Calculated properties

DFT-r2SCAN gives the chromium silicide Cr2Si in P31m, trigonal a volume of 13.2 Å³ per atom. DFT-r2SCAN gives the beryllium tin arsenide Be4Sn5As4 in F-43m, cubic a net magnetic moment of 0.00 μB per atom. r2SCAN+rVV10 gives the gold molybdenum telluride Au4MoTe4 in P-1, triclinic a formation energy of -0.04 eV per atom. r2SCAN+rVV10 gives FeScAlCrTe6 in P-1, triclinic a formation energy of -0.60 eV per atom.